tetragonal CaMn$_{2}$Si$_{2}$C (P4/mmm) / r2SCAN+SOC / orbital moments (spins along c, Mn) 0.020 μB / orbital moments (spins along c, Si) -0.002 μB / orbital moments (spins along c, C) -0.004 μB / orbital moments (spins along a, Mn) 0.010 μB / orbital moments (spins along a, Si) -0.001 μB
monoclinic FePt$_{3}$Cu (C2/c) / r2SCAN+SOC / orbital moments (spins along [1 0 −0.37], Fe) 0.069 μB / orbital moments (spins along [1 0 −0.37], Cu) 0.001 μB / orbital moments (spins along [0.59 0 1], Fe) 0.039 μB / orbital moments (spins along [0.59 0 1], Cu) -0.006 μB